DFT results

Nb4C2SnS (space group P-6m2) by PBEsol → calculated E_g 0.00 eV
MoWNb2S4Se4 (space group Pmm2, orthorhombic) by rVV10 → calculated E_g 0.00 eV